First-principles data

crystal & symmetry & method & result \\
\hline
Y3HfSb5 & P63/mcm, No. 193 & r2SCAN+rVV10 & principal component of the electric field gradient at the yttrium site 1.54 ×10²¹ V/m²; EFG asymmetry parameter η at the Y site 0.75; principal component of the electric field gradient at the hafnium site -18.8 ×10²¹ V/m²; EFG asymmetry parameter η at the Hf site 0.00; Hf quadrupolar coupling magnitude 1530 MHz; frequency of the uppermost Hf NQR line 328 MHz \\
CsRbMgPb & P21/m, No. 11 & DFT (r2SCAN) & principal component of the electric field gradient at the lead site 11.2 ×10²¹ V/m²; EFG asymmetry parameter η at the Pb site 0.18 \\
Ba2Pd6GaP & R-3m, No. 166 & DFT (r2SCAN) & principal component of the electric field gradient at the barium site -4.37 ×10²¹ V/m²; EFG asymmetry parameter η at the Ba site 0.00; Ba quadrupolar coupling magnitude 24.9 MHz; frequency of the uppermost Ba NQR line 12.5 MHz; principal component of the electric field gradient at the gallium site -16.0 ×10²¹ V/m²; EFG asymmetry parameter η at the Ga site 0.00 \\
GaHfTa2N2 & P63/mmc & DFT (r2SCAN) & principal component of the electric field gradient at the gallium site -13.7 ×10²¹ V/m²; EFG asymmetry parameter η at the Ga site 0.00; Ga quadrupolar coupling magnitude 56.6 MHz; frequency of the uppermost Ga NQR line 28.3 MHz; principal component of the electric field gradient at the hafnium site -1.02 ×10²¹ V/m²; EFG asymmetry parameter η at the Hf site 0.00 \\
TiNb4B6 & Cmmm & DFT (r2SCAN) & principal component of the electric field gradient at the titanium site -2.22 ×10²¹ V/m²; EFG asymmetry parameter η at the Ti site 0.72; Ti quadrupolar coupling magnitude 13.3 MHz; frequency of the uppermost Ti NQR line 2.69 MHz \\
Ca6Bi3P & C2/m, No. 12 & r2SCAN+rVV10 & principal component of the electric field gradient at the phosphorus site 2.06 ×10²¹ V/m²; EFG asymmetry parameter η at the P site 0.03 \\
CaCoIn6 & P4/mmm, No. 123 & DFT (r2SCAN) & principal component of the electric field gradient at the calcium site 1.96 ×10²¹ V/m²; EFG asymmetry parameter η at the Ca site 0.00; Ca quadrupolar coupling magnitude 1.93 MHz; frequency of the uppermost Ca NQR line 0.414 MHz; principal component of the electric field gradient at the cobalt site -1.62 ×10²¹ V/m²; EFG asymmetry parameter η at the Co site 0.00 \\
Na2ZnSi2S6 & Cc, No. 9 & DFT (r2SCAN) & principal component of the electric field gradient at the zinc site -0.81 ×10²¹ V/m²; EFG asymmetry parameter η at the Zn site 0.71; Zn quadrupolar coupling magnitude 2.40 MHz; frequency of the uppermost Zn NQR line 0.666 MHz \\
ScTi2Pd9 & P4/mmm, No. 123 & DFT (r2SCAN) & principal component of the electric field gradient at the scandium site 0.31 ×10²¹ V/m²; EFG asymmetry parameter η at the Sc site 0.00; Sc quadrupolar coupling magnitude 1.63 MHz; frequency of the uppermost Sc NQR line 0.350 MHz; principal component of the electric field gradient at the titanium site -0.23 ×10²¹ V/m²; EFG asymmetry parameter η at the Ti site 0.00 \\
La3Cu4P4O2 & I4/mmm & DFT (r2SCAN) & principal component of the electric field gradient at the copper site -4.82 ×10²¹ V/m²; EFG asymmetry parameter η at the Cu site 0.50; Cu quadrupolar coupling magnitude 25.7 MHz; frequency of the uppermost Cu NQR line 13.4 MHz; principal component of the electric field gradient at the oxygen site 0.94 ×10²¹ V/m²; EFG asymmetry parameter η at the O site 0.00 \\
NaPbF3 & R3c, No. 161 & DFT (r2SCAN) & principal component of the electric field gradient at the sodium site 0.63 ×10²¹ V/m²; EFG asymmetry parameter η at the Na site 0.00; Na quadrupolar coupling magnitude 1.57 MHz; frequency of the uppermost Na NQR line 0.787 MHz; principal component of the electric field gradient at the lead site -12.7 ×10²¹ V/m²; EFG asymmetry parameter η at the Pb site 0.00 \\
CaLa3Ga4 & P4/mmm, No. 123 & DFT (r2SCAN) & principal component of the electric field gradient at the calcium site 0.24 ×10²¹ V/m²; EFG asymmetry parameter η at the Ca site 0.00; Ca quadrupolar coupling magnitude 0.236 MHz; frequency of the uppermost Ca NQR line 0.051 MHz; principal component of the electric field gradient at the gallium site 1.24 ×10²¹ V/m²; EFG asymmetry parameter η at the Ga site 0.40 \\
YNi4ZnGa2 & R-3m, No. 166 & DFT (r2SCAN) & principal component of the electric field gradient at the gallium site 6.72 ×10²¹ V/m²; EFG asymmetry parameter η at the Ga site 0.00; Ga quadrupolar coupling magnitude 27.8 MHz; frequency of the uppermost Ga NQR line 13.9 MHz \\
La3Sc2Ga4 & C2/m, No. 12 & DFT (r2SCAN) & principal component of the electric field gradient at the scandium site -1.76 ×10²¹ V/m²; EFG asymmetry parameter η at the Sc site 0.54; Sc quadrupolar coupling magnitude 9.36 MHz; frequency of the uppermost Sc NQR line 1.94 MHz \\
K2Se2O7 & C2/c & DFT (r2SCAN) & principal component of the electric field gradient at the potassium site -0.92 ×10²¹ V/m²; EFG asymmetry parameter η at the K site 0.92; K quadrupolar coupling magnitude 1.34 MHz; frequency of the uppermost K NQR line 0.761 MHz; principal component of the electric field gradient at the selenium site 15.4 ×10²¹ V/m²; EFG asymmetry parameter η at the Se site 0.10 \\
CrPd9Cu2 & P4/mmm, No. 123 & DFT (r2SCAN) & principal component of the electric field gradient at the chromium site 0.97 ×10²¹ V/m²; EFG asymmetry parameter η at the Cr site 0.00; Cr quadrupolar coupling magnitude 3.51 MHz; frequency of the uppermost Cr NQR line 1.75 MHz; principal component of the electric field gradient at the copper site 0.12 ×10²¹ V/m²; EFG asymmetry parameter η at the Cu site 0.00 \\
Hf2ZnAl3 & P63/mmc & DFT (r2SCAN) & principal component of the electric field gradient at the hafnium site -8.27 ×10²¹ V/m²; EFG asymmetry parameter η at the Hf site 0.00; Hf quadrupolar coupling magnitude 674 MHz; frequency of the uppermost Hf NQR line 144 MHz; principal component of the electric field gradient at the zinc site 3.47 ×10²¹ V/m²; EFG asymmetry parameter η at the Zn site 0.00 \\
FePd4ZnGa2 & P4/mmm, No. 123 & DFT (r2SCAN) & principal component of the electric field gradient at the zinc site 1.02 ×10²¹ V/m²; EFG asymmetry parameter η at the Zn site 0.00; Zn quadrupolar coupling magnitude 3.00 MHz; frequency of the uppermost Zn NQR line 0.900 MHz \\
Tl2Sr2USe6 & C2/m, No. 12 & r2SCAN+rVV10 & principal component of the electric field gradient at the thallium site -4.44 ×10²¹ V/m²; EFG asymmetry parameter η at the Tl site 0.09; principal component of the electric field gradient at the strontium site 2.46 ×10²¹ V/m²; EFG asymmetry parameter η at the Sr site 0.05; Sr quadrupolar coupling magnitude 18.1 MHz; frequency of the uppermost Sr NQR line 3.02 MHz \\
TiPt5Zn2 & I4/mmm, No. 139 & DFT (r2SCAN) & principal component of the electric field gradient at the titanium site -1.43 ×10²¹ V/m²; EFG asymmetry parameter η at the Ti site 0.00; Ti quadrupolar coupling magnitude 8.57 MHz; frequency of the uppermost Ti NQR line 1.84 MHz; principal component of the electric field gradient at the zinc site -2.12 ×10²¹ V/m²; EFG asymmetry parameter η at the Zn site 0.00 \\
AcMg2Au & Cmcm, No. 63 & DFT (r2SCAN) & principal component of the electric field gradient at the actinium site 19.4 ×10²¹ V/m²; EFG asymmetry parameter η at the Ac site 0.34; principal component of the electric field gradient at the magnesium site 0.72 ×10²¹ V/m²; EFG asymmetry parameter η at the Mg site 0.95; Mg quadrupolar coupling magnitude 3.48 MHz; frequency of the uppermost Mg NQR line 0.928 MHz \\
Sr3Ca12Y & P4/mmm, No. 123 & DFT (r2SCAN) & principal component of the electric field gradient at the yttrium site 0.53 ×10²¹ V/m²; EFG asymmetry parameter η at the Y site 0.00 \\
SrMnGe & P4/nmm, No. 129 & r2SCAN+rVV10 & principal component of the electric field gradient at the strontium site 1.71 ×10²¹ V/m²; EFG asymmetry parameter η at the Sr site 0.00; Sr quadrupolar coupling magnitude 12.6 MHz; frequency of the uppermost Sr NQR line 2.11 MHz; principal component of the electric field gradient at the manganese site 1.29 ×10²¹ V/m²; EFG asymmetry parameter η at the Mn site 0.00 \\
NiTeO4 & Imma & r2SCAN+U & principal component of the electric field gradient at the nickel site 5.81 ×10²¹ V/m²; EFG asymmetry parameter η at the Ni site 0.08; Ni quadrupolar coupling magnitude 22.8 MHz; frequency of the uppermost Ni NQR line 11.4 MHz; principal component of the electric field gradient at the tellurium site -26.8 ×10²¹ V/m²; EFG asymmetry parameter η at the Te site 0.50 \\